According to r²SCAN, a (100)-oriented surface of Ga2SrTe4 (I-4, #82) has a specific surface energy of 0.36 J m-2. At the r²SCAN level, a (121)-oriented surface of GaO6Sr2Ta (I4/m, #87) (remark: may be polar) shows a specific surface energy of 1.89 J m-2.